Calculated properties

We ran PET-OMat-S (machine-learned potential) on SrRh2Ga2 [Fddd] and found that its formation energy is -0.68 eV/atom.